Computed values

Q: What does DFT-HSE06 give for the yttrium niobium oxide Y$_6$NbO$_{12}$ in R$\bar{3}$?
A: The computed band gap is 1.72 eV.